Formula  Case  Functional  Remark  Widest opening diameter with the most weakly bound molecule removed [Å]  Fractional surface coverage by the molecules' van der Waals spheres  Diameter of the largest gap in the layer [Å]  Mean z_top of the molecules above the surface [Å]
bare Ru(10-10)  full inhibitor layer of aniline (bound by aniline → C6H6N* + ½ H2), 0.92 nm² cell, 3.3 molecules per nm²  r2SCAN+rVV10  this form may be reached only by further steps  3.5  0.98  0.4  3.7